Q: What does r2SCAN + a Boltzmann size-effect model give for CoPtO2 (R-3m) ((11-20) top surface, current along [1-100], single crystal with fully diffuse surfaces) (remark: not checked against measurements; its bulk resistivity comes from a calculation that missed its lab check)?
A: The square-wire resistivity at 295 K (5 nm wide) is 28.1 μΩ cm, the square-wire resistivity at 295 K (10 nm wide) is 15.1 μΩ cm and the square-wire resistivity at 295 K (20 nm wide) is 8.54 μΩ cm.

Task: estimate the r2SCAN + a Boltzmann size-effect model result for Ni3 Sn4 (C2/m) ((111) top surface, current along [1-10], single crystal with fully diffuse surfaces) (remark: not checked against measurements; its bulk resistivity comes from a calculation that missed its lab check).
Answer: square-wire resistivity at 295 K (5 nm wide) 68.2 μΩ cm, square-wire resistivity at 295 K (10 nm wide) 43.0 μΩ cm and square-wire resistivity at 295 K (20 nm wide) 30.5 μΩ cm

Q: What does r2SCAN + a Boltzmann size-effect model give for Al1 Lu2 Ni2 (Immm) (averaged over orientations, single crystal with fully diffuse surfaces) (remark: not checked against measurements; its bulk resistivity comes from a calculation that missed its lab check)?
A: The square-wire resistivity at 295 K (5 nm wide) is 61.6 μΩ cm, the square-wire resistivity at 295 K (10 nm wide) is 43.2 μΩ cm, the square-wire resistivity at 295 K (20 nm wide) is 34.0 μΩ cm and the square-wire resistivity at 295 K (50 nm wide) is 28.7 μΩ cm.

Q: What does r2SCAN + a Boltzmann size-effect model give for Co1 Ge2 Y1 (Cmcm) ((010) top surface, current along [001], single crystal with fully diffuse surfaces) (remark: not checked against measurements; its bulk resistivity comes from a calculation that missed its lab check)?
A: The square-wire resistivity at 295 K (5 nm wide) is 26.1 μΩ cm, the square-wire resistivity at 295 K (10 nm wide) is 20.2 μΩ cm and the square-wire resistivity at 295 K (20 nm wide) is 17.1 μΩ cm.

Task: estimate the r2SCAN + a Boltzmann size-effect model result for CaAg2 (Imma) ((001) top surface, current along [100], single crystal with fully diffuse surfaces) (remark: not checked against measurements; its bulk resistivity comes from a calculation that missed its lab check).
Answer: square-wire resistivity at 295 K (5 nm wide) 23.6 μΩ cm, square-wire resistivity at 295 K (10 nm wide) 14.8 μΩ cm and square-wire resistivity at 295 K (20 nm wide) 10.2 μΩ cm